Calculated properties

the aqueous cleavage of the Zr-O bond of Zr(OH)3-OZr(OH)3 (a cluster model of ZrO2) by water, 2 further explicit waters, in pure water, hydrolysis | PBE0-D3(BJ)/SMD//B3LYP-D4 (remark: this method missed its lab check; includes the metal's uptake of water; the metal may hold too few waters; forms with a further bridge, which can be much lower, were left out) | G(reactant complex) − G(separated reactants) at 25 °C -43.4 kJ/mol | relative free energy of the product complex (PC) at 25 °C, with the sum of the isolated reactants set to zero -4.4 kJ/mol
wurtzite aluminum nitride, Be–H complex (Be_Al–H_i), charge -1, spin 1/2, about Cs symmetry, nucleus: Al with 4 N at 1.87 to 1.90 Å, 4.0 Å from the atom with the most spin | DFT-HSE06 (remark: this charge is never the stable one; the isotropic part lacks core polarization) | smallest-magnitude principal value of the ²⁷Al hyperfine tensor 21.3 MHz | intermediate-magnitude principal value of the ²⁷Al hyperfine tensor 21.4 MHz | ²⁷Al principal hyperfine constant A_ii (largest in magnitude) 28.4 MHz
reaction Si(CH3)3(OCH(CH2N(CH3)2)(CH3))* → dmap* + Si(CH3)3* on Cu(111), dmap: 1-dimethylamino-2-propoxide | r²SCAN+rVV10//rev-vdW-DF2 (remark: not checked against measurements) | reaction energy at infinite separation of the adsorbed species 0.01 eV
wurtzite GaN (P63mc), P on N's site next to interstitial F, net spin 1 μB at charge +2 and 0 μB at charge +1, in a metastable form at charge +1 | HISS (remark: it has rearranged away from the named sites; one charge is never the lowest (negative U); such values missed their lab check) | vertical emission energy for radiative capture of an electron by the defect in charge state +2 1.35 eV | vertical optical ionization energy, electron to the conduction band, initial charge state +1 2.85 eV | E_em for hole capture at q = +1 (vertical, if radiative) 1.21 eV | optical ionization energy (vertical) for hole detrapping from charge +2 2.71 eV
amorphous In-Zn-O with In:Zn = 5:1, O atom (of a hydroxyl; neighbours In at 2.12 Å (which has 6 O), In at 2.24 Å (4 O), In at 2.50 Å (6 O); H at 1.003 Å; 1.0 Å from the defect) at interstitial H (charge -1; as a hydroxyl; nearest metals Zn at 2.4 Å, In at 2.6 Å, In at 2.9 Å, In at 3.0 Å and In at 3.0 Å) | LAK on r²SCAN geometries (remark: such values missed their lab check; a learned potential made the glass; the structure isn't a minimum in HSE06; it may ionize in a larger cell; metals trap two of the electrons, and in HSE06 such forms are almost never as stable as charge +1; includes a lasting rearrangement of the glass) | electric quadrupole coupling constant C_Q of the O-17 nucleus -4.92 MHz | asymmetry parameter of the nuclear quadrupole interaction 0.43
titanium nitride (TiN) (#225), ordered alloy with Cr substituting for 1 of 8 Ti atoms, neutral Ti7CrN8 cell of symmetry Fm-3m | RPBE | lattice constant a_avg expressed for the parent unit cell 4.257 Å
amorphous InGaZnO_x (In/Ga/Zn molar ratio 2/1/3), O atom (neighbours Ga at 1.85 Å (which has 3 O), Zn at 2.01 Å (4 O), In at 2.33 Å (5 O), In at 2.46 Å (6 O); 2.61 Å from the defect) at an O vacancy holding one H (charge -1; as H on metal; the missing O was bonded to 1 Ga and 3 Zn; nearest metals Ga at 1.8 Å, Zn at 1.9 Å, Zn at 2.5 Å, Zn at 2.9 Å and Zn at 3.3 Å) | LAK ΔSCF on r²SCAN geometries (remark: not checked against measurements; a learned potential made the glass; it may ionize in a larger cell; metals trap two of the electrons, and in HSE06 such forms are almost never as stable as charge +1; without the cell's charged background, about 0.2 eV higher per unit of positive charge) | core-electron binding energy shift ΔCEBE of O 1s from the O mean in the defect-free film 0.26 eV
the gas-phase dissociation Cu(nacnac)(PF3) → Cu(nacnac) + PF3, nacnac: N,N'-dimethyl-2,4-pentanediiminato | r²SCAN-D4//ωB97X-D3(BJ) (remark: not checked against measurements) | BDE at 0 K 1.61 eV
orthorhombic platinum silicide (PtSi) (#62), Cl in an interstitial position (Cl_i), one host Pt atom pushed out of its lattice position | LAK + defect scattering theory (remark: not checked against measurements; the crystal distorts easily, so it may depend on the cell; less reliable, as a host atom has left its site; may depend on the cell's size) | orientationally averaged specific residual resistivity (dilute limit) 67.7 μΩ cm per at.%
otherwise hydrogen-covered (0001) face of 4H-SiC with bilayer steps, reaction SiH2Cl* + H* → SiH2* + HCl(g) (elimination from an adsorbed fragment; the group's Cl leaves with the other site's H, and its Si atom bonds to that site) at an atom of a step's edge and a top atom bonded to it (C-SiH2Cl and Si-H), 2.62 nm² surface cell | transition-state theory on HSE06-D3(BJ)//r²SCAN+rVV10 (remark: not checked against measurements; the reference surface relaxed to a lower form) | log10(k/s⁻¹) at 1100 °C 3.9 | log10(k/s⁻¹) at 1350 °C 5.5 | log10(k/s⁻¹) at 1600 °C 6.7
(100) face of MgO with no adsorbed species, one impact of a neutral 25 eV Ar atom, along the surface normal, aimed 0.1 Å off the outermost atom (O), line of flight 0.09 Å from O at the top and 0.10 Å from Mg 2.1 Å down from the top, substrate at 0 K, at maximum projectile force | r²SCAN molecular dynamics (remark: the total energy wasn't well conserved; one trajectory, not a mean) | projectile kinetic energy 11.74 eV
HfSiO4 (I41/amd), N on O's site next to Ti on Hf's site, charge -1, atom: Hf with 7 O at 2.10 to 2.30 Å and 1 N at 2.25 Å, 2.2 Å from the defect | PBEsol ΔSCF on r²SCAN geometries (remark: such values missed their lab check, which had only other elements; the frozen core may make Hf's shifts 10 to 20% too large) | binding-energy shift of the Hf 4f photoemission peak from its position in the defect-free material -0.58 eV
TiC(100) at zero adsorbate coverage, etch step SF6(g) → 2 F (each on 1 Ti) + SF4 (on 1 Ti), where the SF4 is held only through its F, with no bond from its S to the surface (SF6 breaking its S-F bond), 1.21 nm² surface cell | r²SCAN+rVV10 | F-S separation at the saddle point (bond broken in the reaction) 1.74 Å | lower bound on the imaginary frequency of the transition state 453 cm⁻¹
hydroxylated (101) face of α-cristobalite SiO2 with 4.9 OH nm⁻² present as single silanols, band of the torsion of OH bonded to Hf (one mode per cell) at the reacting site before the step Hf-O-H* + ZnEt2 → Hf-O-ZnEt* + C2H6 (earlier: HfCl4 binds at O-H and loses Cl as HCl, then H2O replaces the grafted group's Cl with OH, releasing HCl (three times)), cell area 1.6 nm² | DFT-PBEsol (remark: such values missed their lab check in r2SCAN+rVV10; less sure, as it couples to atoms that were held) | vibrational frequency in the harmonic approximation 419 cm⁻¹
clean W(110) surface after addition of 3.5 H/nm², recoil ejection of W from the surface, θ = 0° kick along the outward normal to W, anchored by 10 W-W and 1 W-H bonds, 1.06 Å below the highest atom, 0.85 nm² cell, 0 K | RPBE on r²SCAN geometries (remark: the same calculation in r2SCAN missed its lab check on differences between elements' cohesive energies; the free atom's calculated spin isn't the real one's) | unrelaxed removal energy of neutral W (all atoms fixed) 9.42 eV
amorphous In-Ga-O with In:Ga = 1:2, Ga atom (bonded to 4 O; 2.55 Å from the defect) at an O vacancy (charge +2; the missing O was bonded to 2 In and 1 Ga; nearest metals In at 1.6 Å, Ga at 2.6 Å, In at 2.6 Å, Ga at 3.1 Å and Ga at 3.6 Å) | DFT-r2SCAN (remark: not checked against measurements; a learned potential made the glass; includes a lasting rearrangement of the glass; without the cell's charged background, about 0.2 eV higher per unit of positive charge; with the core hole its sign may differ) | Ga 1s BE shift (initial state only) vs. mean Ga BE of the defect-free film 0.02 eV | initial-state gallium 1s core-electron binding energy minus that of the same atom without the defect 0.29 eV